First-principles data

[G0W0@ωB97X-D3(BJ)//ωB97X-D3(BJ)] gaseous As(CF3)2, name: bis(trifluoromethyl)arsenic (remark: not checked against measurements): binding energy of the occupied level numbered 1 from the HOMO, degenerate sets counted once = 10.3 eV, binding energy of the occupied level numbered 2 from the HOMO, degenerate sets counted once = 11.6 eV, binding energy of the occupied level numbered 3 from the HOMO, degenerate sets counted once = 11.9 eV, binding energy of the occupied level numbered 4 from the HOMO, degenerate sets counted once = 12.7 eV, binding energy of the occupied level numbered 5 from the HOMO, degenerate sets counted once = 15.5 eV, binding energy of the occupied level numbered 6 from the HOMO, degenerate sets counted once = 16.0 eV
[G0W0@ωB97X-D3(BJ)//ωB97X-D3(BJ)] gaseous Sb(OH), name: hydroxoantimony (remark: not checked against measurements): binding energy of the occupied level numbered 1 from the HOMO, degenerate sets counted once = 8.2 eV, binding energy of the occupied level numbered 2 from the HOMO, degenerate sets counted once = 8.6 eV, binding energy of the occupied level numbered 3 from the HOMO, degenerate sets counted once = 11.6 eV, binding energy of the occupied level numbered 4 from the HOMO, degenerate sets counted once = 11.7 eV, binding energy of the occupied level numbered 5 from the HOMO, degenerate sets counted once = 12.4 eV, binding energy of the occupied level numbered 6 from the HOMO, degenerate sets counted once = 12.5 eV
[G0W0@ωB97X-D3(BJ)//ωB97X-D3(BJ)] gaseous NbBr4, name: niobium tetrabromide (remark: not checked against measurements): binding energy of the occupied level numbered 1 from the HOMO, degenerate sets counted once = 7.8 eV, binding energy of the occupied level numbered 2 from the HOMO, degenerate sets counted once = 10.9 eV, binding energy of the occupied level numbered 3 from the HOMO, degenerate sets counted once = 11.7 eV, binding energy of the occupied level numbered 4 from the HOMO, degenerate sets counted once = 11.9 eV, binding energy of the occupied level numbered 5 from the HOMO, degenerate sets counted once = 12.4 eV, binding energy of the occupied level numbered 6 from the HOMO, degenerate sets counted once = 12.6 eV
[G0W0@ωB97X-D3(BJ)//ωB97X-D3(BJ)] gaseous GeF3(NH2), name: aminotrifluorogermane: binding energy of the occupied level numbered 1 from the HOMO, degenerate sets counted once = 11.9 eV, binding energy of the occupied level numbered 2 from the HOMO, degenerate sets counted once = 15.2 eV, binding energy of the occupied level numbered 3 from the HOMO, degenerate sets counted once = 15.4 eV, binding energy of the occupied level numbered 4 from the HOMO, degenerate sets counted once = 15.9 eV, binding energy of the occupied level numbered 5 from the HOMO, degenerate sets counted once = 17.2 eV, binding energy of the occupied level numbered 6 from the HOMO, degenerate sets counted once = 18.4 eV